CH2OH adsorbed on Mo(110) precovered with 2.3 (Cp) per nm², 1.75 nm² cell
functional: RPBE//rev-vdW-DF2
remark: the same calculation in rev-vdW-DF2 missed its lab check on clean surfaces; the clean surface's cell may differ in width
change in adsorption energy relative to the clean surface (positive = weaker binding): 0.46 eV

Ru(dmbd)(CO)3 adsorbed on Ru(0001) precovered with 7.5 NH per nm², 1.59 nm² cell, dmbd: 2,3-dimethylbutadiene
functional: optB88-vdW//rev-vdW-DF2
remark: the same calculation in rev-vdW-DF2 missed its lab check on clean surfaces; a ligand is bound by another atom than usual; an adsorbed state may be short-lived
change in adsorption energy relative to the clean surface (positive = weaker binding): 0.88 eV